HSEsol run on AgLaSeSO8 (space group P3m1), +2.4% biaxial (0001) strain at constant perpendicular cell length finished: theoretical band gap = 4.8 eV
PBEsol run on Pb5Se2S2Te (space group Immm) finished: ΔHf = -0.5 eV/atom
r2SCAN+rVV10 run on scandium iridium tin germanide (Sc2Ir4SnGe) (space group P4/nmm) finished: ΔHf = -0.7 eV/atom
r2SCAN run on copper germanium telluride (Cu2GeTe3) (space group Imm2) finished: atomic volume = 27 Å³ per atom
r2SCAN+rVV10 run on Mn3Pt12Cu intermetallic (space group P4/mmm) finished: atomic volume = 15 Å³ per atom
PBEsol run on HZn2PS5 (space group P-1) finished: ΔHf = -0.4 eV/atom
HSE06+D3(BJ) run on Pt2S3Te (space group P3m1) (remark: doubtful: it relaxed to a cell whose proportions differ from the given one's by over 8%) finished: density of states within about 0.2 eV of the Fermi energy = 0.101 states/eV per atom
GLLB-SC run on Ta2Na2Se3S (space group P3m1), +2% isotropic strain within the (0001) plane (remark: doubtful) finished: me* = 0.35 m0
vdW-DF-cx run on Sn2Si5C (space group I-4), +3.6% isotropic strain within the (001) plane finished: atomic volume = 21 Å³ per atom
LDA run on Cu3GaS6 (space group Cmmm) finished: density of states within about 0.2 eV of the Fermi energy = 0.584 states/eV per atom
GLLB-SC run on Pb3Cd5S7Te (space group Cm) (remark: doubtful) finished: directional harmonic mean hole mass ⟨1/mh*⟩⁻¹ = 2.091 m0
PET-OMAD-S (machine-learned potential) run on lanthanum lutetium oxide (LaLuO3) (space group P3m1), under uniaxial strain of +0.75% in the [11-20] direction (remark: doubtful: it relaxed to a cell whose proportions differ from the given one's by over 8%) finished: atomic volume = 14 Å³ per atom
HSE06 run on NbTi2SiGe5 (space group C2), P = 8 GPa finished: density of states within about 0.2 eV of the Fermi energy = 0.242 states/eV per atom
r2SCAN run on zirconium niobium magnesium carbide (Zr3NbMg2C2) (space group P3m1) finished: incompressibility = 100 GPa
HSE06 run on Sn2HgCdCu4Te8 (space group Amm2), P = 4 GPa finished: theoretical minimum vertical band gap = 0.550 eV
PBEsol run on MnTiHfPb3O9 (space group P3m1) finished: directional harmonic mean hole mass ⟨1/mh*⟩⁻¹ = 1.044 m0, maximum site-projected spin moment = 2.611 μB
PBEsol run on zirconium niobium boride (Zr2NbB6) (space group R-3m), lattice parameters set to NbW2B6 values finished: theoretical band gap = 0.0 eV
SevenNet-l3i5 (machine-learned potential) run on barium lutetium ruthenium oxide (Ba2LuRuO6) (space group P4/mmm) finished: polycrystalline shear modulus in the Voigt-Reuss-Hill approximation = 66.25 GPa, Hill Young's modulus EH = 168.8 GPa, C11 = 241.5 GPa, C12 = 80.18 GPa, C13 = 69.76 GPa, C33 = 204.7 GPa
PBEsol run on thallium arsenide (TlAs2) (space group P6/mmm) finished: theoretical band gap = 0.0 eV
MACE-MPA-0 (machine-learned potential) run on In3P2As (space group I-4m2) finished: C44 = 35.62 GPa, ν_VRH = 0.320, theoretical Vickers hardness (Hv, empirical model) = 3.947 GPa, longitudinal wave velocity of the polycrystalline aggregate = 4.523 km s⁻¹, transverse wave speed cT in a polycrystalline solid = 2.328 km s⁻¹, Debye temperature (elastic) = 256.8 K
WC run on MgGa2Se2S2 (space group C2), on the lattice of MgAl2Se2S2 finished: me* = 0.18 m0
r2SCAN+D3(BJ) run on S (space group Pnnm), -1.5% biaxial strain in the (001) plane finished: me* = 0.88 m0
WC run on BiZn2SbO6 (space group R-3) finished: theoretical band gap = 2.2 eV
r2SCAN+D3(BJ) run on Mo2NbS3Se3 (space group Cm) finished: density of states within about 0.2 eV of the Fermi energy = 0.315 states/eV per atom